Computed values

Formula, System, Functional, Remark, Lower limit of log10 of the uptake-rate ratio Cu(111)/HfO2 at 150 °C, Lower limit of log10 of the uptake-rate ratio Cu(111)/HfO2 at 250 °C, Lower limit of log10 of the uptake-rate ratio Cu(111)/HfO2 at 350 °C, "Upper bound on log10 of the uptake-rate ratio, Cu(111) to HfO2, at 150 °C", "Upper bound on log10 of the uptake-rate ratio, Cu(111) to HfO2, at 250 °C", "Upper bound on log10 of the uptake-rate ratio, Cu(111) to HfO2, at 350 °C"
bare Cu(111) versus amorphous HfO2 with 6.7 OH per nm², "initial uptake of methoxo(methyl)bis(methylcyclopentadienyl)hafnium after the inhibitor butylphosphonic acid (100 Pa; a full layer wherever it stays), precursor at 10 Pa", transition-state theory on optB88-vdW//r²SCAN+rVV10 (no better than guessing on published processes), "r2SCAN+rVV10 missed its lab check on sticking probabilities; first steps on ideal surfaces, not a film's selectivity; one patch of a glass that a learned potential made; the limits are for a further step that takes 1 s or no time; this approach missed its lab check on selectivity; uptake on Cu(111) is rough; uptake on HfO2 is rough", -36.1, -31.7, -28.6, -28.6, -23.1, -19.3